When the reaction H2* → 2 H* on Ru(0001) precovered with 1.9 dmbd per nm² (1.59 nm² cell, dmbd: 2,3-dimethylbutadiene) is calculated with optB88-vdW//rev-vdW-DF2 (remark: the same calculation in rev-vdW-DF2 missed its lab check on clean surfaces' barriers), the reverse activation barrier from the separately adsorbed products is 0.65 eV and the energy of the transition state relative to the gas-phase reactant is -0.29 eV.
When Fe(i) in 4H-silicon carbide (overall spin moment 3 μB when the defect charge is +1, 2 μB when it is 0, metastable arrangement when it is +1) is calculated with HSE06 + one-dimensional multiphonon theory (remark: from an extrapolated curve; other routes probably dominate; such values missed their lab check badly, and real capture can be far faster), the direct multiphonon capture cross-section at 300 K (electron capture at charge +1) is 4e-19 cm², the direct multiphonon capture cross-section at 150 K (electron capture at charge +1) is 4.3e-19 cm², the direct multiphonon capture cross-section at 450 K (electron capture at charge +1) is 6.8e-19 cm², the direct multiphonon capture coefficient at 300 K (electron capture at charge +1) is 7.8e-12 cm³/s, the activation energy of the capture cross-section near 300 K (electron capture at charge +1) is 0.02 eV and the direct multiphonon capture cross-section at 300 K (hole capture at charge 0) is 7.4e-23 cm².
We ran HSE on Mg on Si's site in diamond cubic Si [Fd-3m] (in its lowest form at each charge) and found that its transition level above valence band (-1/-2) is 0.79 eV, its pressure coefficient of the transition level's height above the valence band (-1/-2) is -3 meV/GPa and its pressure coefficient of the transition level's depth below the conduction band (-1/-2) is -15 meV/GPa.
When an O atom (bonded to 2 Ga and 1 Zn; 3.66 Å from the defect) at an O vacancy holding one H (charge -1; as H on metal; the missing O was bonded to 3 Ga; nearest metals Ga at 1.6 Å, Ga at 1.8 Å, Ga at 2.1 Å, Ga at 3.4 Å and Ga at 3.4 Å) in amorphous Ga-Zn-O with Ga:Zn = 5:1 is calculated with r²SCAN (remark: such values missed their lab check; a learned potential made the glass; metals trap two of the electrons, and in HSE06 such forms are almost never as stable as charge +1), the quadrupole coupling C_Q of ¹⁷O is 5.22 MHz and the field-gradient asymmetry η is 0.43.
When a pseudomorphic Pd overlayer on Au(100) is calculated with rev-vdW-DF2 (remark: the same calculation in r2SCAN+rVV10 missed its lab check on wetting), the energy per atom to add monolayer 1 from the unstrained bulk metal (negative if it wets) is 0.28 eV, the energy per atom to add monolayer 2 from the unstrained bulk metal is 0.05 eV, the energy per atom to add monolayer 3 from the unstrained bulk metal is 0.02 eV, the change in surface energy from the first monolayer, against the bulk metal is 0.52 J/m², the binding energy per atom of the first monolayer against free atoms (positive if bound) is 3.75 eV and the energy per atom to bury the first monolayer under the substrate's top layer is -0.47 eV.
We ran RPBE on rescaled rev-vdW-DF2 geometries on Ge in place of one Al atom 4.0 Å below the Al-terminated Al3Ta(110) surface (remark: the same calculation in rev-vdW-DF2 missed its lab check on pure metals) and found that its substitution energy (Ge taken from solid Ge, Al returned to solid Al) is 0.47 eV.
When PO2Cl → POCl + O (gas phase) is calculated with r2SCAN-D4//ωB97X-D3(BJ) (remark: not checked against measurements), the bond dissociation energy at 0 K is 5.03 eV.
When the reaction O-H* + Hf(NEtMe)4 → O-Hf(NEtMe)3* + HNEtMe (first ligand exchange) on hydroxylated m-ZrO2(-111), OH_br density = 4.5 nm⁻² (br = bridging) (surface cell area 1.33 nm²) is calculated with ωB97M-V//r2SCAN+rVV10 (remark: r2SCAN+rVV10 missed its lab check on barriers; crowded by its periodic images), the activation barrier (from the adsorbed state) is 0.35 eV, the transition-state energy (relative to the separated reactants) is -2.05 eV and the reverse barrier (from the adsorbed products) is 1.10 eV.
We ran r2SCAN+rVV10 on clean p(2×2) Ge(100) with tilted (buckled) surface dimers and adsorbed HCOOH (coverage 0.78 × 10¹⁴ cm⁻², molecular state) and found that its net Bader charge on the adsorbate is -0.03 e and its vacuum level shift on adsorption is -0.05 eV.
We ran transition-state theory on rev-vdW-DF2//r2SCAN+rVV10 on the reaction MoOCl3* + H2 → MoHOCl2* + HCl on amorphous SiO2 with 4.1 OH per nm², carrying the product of O-H* + MoOCl4 → O-MoOCl3* + HCl (1.45 nm² supercell, gas pressure 10 Pa) (remark: not checked against measurements; one patch of a glass that a learned potential made; the slab has a lower form) and found that its Arrhenius activation energy of the reaction from the adsorbed state (250 °C) is 1.27 eV, its log10 of the rate constant of the reaction from the adsorbed state in s⁻¹ (250 °C) is -3.3, its log10 of the reverse rate constant in s⁻¹ (250 °C) is 6.4, its Arrhenius activation energy of desorption of the gaseous product (250 °C) is 0.27 eV, its log10 of the rate constant of desorption of the gaseous product in s⁻¹ (250 °C) is 12.1 and its log10 of the reaction probability per collision (250 °C) is -15.2.
We ran rev-vdW-DF2//r2SCAN+rVV10 on the etch step (*Ge)(*GeH)(*Si)SiH + HF(g) → (*Ge)(*Si)SiHF + *GeH2 (HF breaking the Si-Ge dimer bond) on Si0.5Ge0.5(100)-(2×1) surface, each dimer atom capped by one H (Si site with initial d(Si–H) = 1.49 Å, d(Si–Si) = 2.36 Å, d(Si–Ge) = 2.40, 2.45 Å, 1.22 nm² supercell) (remark: not checked against measurements; one random arrangement of the alloy) and found that its adsorption energy before reaction (negative if bound) is -0.19 eV and its reaction energy (from the separated reactants to the product) is -1.07 eV.
We ran PBE0-D4//rev-vdW-DF2 on solid V(acac)2O (molecular crystal, sp. gr. P-1, Z(primitive) = 2) (remark: the same calculation in rev-vdW-DF2 missed its lab check on differences between like compounds) and found that its static sublimation energy (no vibrations) is 132.9 kJ/mol, its sublimation enthalpy at 298 K is 127.7 kJ/mol and its D4 dispersion part of the static sublimation energy is 116.1 kJ/mol.